First-principles data

tetragonal Al₈Si (space group I4/mmm) by r2SCAN meta-GGA -> interband ε2 (0.5 eV) 178, interband ε2 (0.75 eV) 87, interband ε2 (1 eV) 52, interband ε2 (1.25 eV) 32, interband ε2 (1.5 eV) 28, interband ε2 (2 eV) 34
cubic V₆PtAu (space group Pm3̄) by r2SCAN meta-GGA -> interband ε2 (3 eV) 17, interband ε2 (5 eV) 8.2
hexagonal Ca₂NiCuAs₂ (space group P6̄m2) by r2SCAN meta-GGA -> interband ε2 (3 eV) 8.9, interband ε2 (5 eV) 6.3
Ta4Nb5Pd (space group P4/mmm) by r2SCAN meta-GGA -> interband ε2 (0.5 eV) 120, interband ε2 (0.75 eV) 64, interband ε2 (1 eV) 41, interband ε2 (1.25 eV) 33, interband ε2 (1.5 eV) 24, interband ε2 (2 eV) 21
orthorhombic Mg₅Pd₆Bi (space group Cmmm) by r2SCAN meta-GGA -> interband ε2 (3 eV) 8.4, interband ε2 (5 eV) 5.3
tetragonal SrHfTiIr₂ (space group I4̄m2) by r2SCAN meta-GGA -> interband ε2 (0.5 eV) 54, interband ε2 (0.75 eV) 30, interband ε2 (1 eV) 19, interband ε2 (1.25 eV) 17, interband ε2 (1.5 eV) 14, interband ε2 (2 eV) 17
La2Ni4GeSi3 (space group P-4m2) by r2SCAN meta-GGA -> interband ε2 (3 eV) 11, interband ε2 (5 eV) 10
cubic Ni₃PtO (space group Pm3̄m) by r2SCAN meta-GGA -> interband ε2 (0.5 eV) 71, interband ε2 (0.75 eV) 43, interband ε2 (1 eV) 34, interband ε2 (1.25 eV) 32, interband ε2 (1.5 eV) 29, interband ε2 (2 eV) 19
ScRuP (space group Pnma) by r2SCAN meta-GGA -> interband ε2 (3 eV) 16, interband ε2 (5 eV) 11
orthorhombic ordered YTe₀.₇₅S₀.₂₅ (space group Cmmm) by r²SCAN+rVV10 -> interband ε2 (3 eV) 4.1, interband ε2 (5 eV) 8.2
trigonal Th₂CmO₆ (space group P3̄m1) by r2SCAN meta-GGA -> interband ε2 (3 eV) 1.2, interband ε2 (5 eV) 1.1
orthorhombic In₃Ga₈Sn₃ (space group Immm) by r2SCAN meta-GGA -> interband ε2 (0.5 eV) 184, interband ε2 (0.75 eV) 110, interband ε2 (1 eV) 86, interband ε2 (1.25 eV) 76, interband ε2 (1.5 eV) 57, interband ε2 (2 eV) 30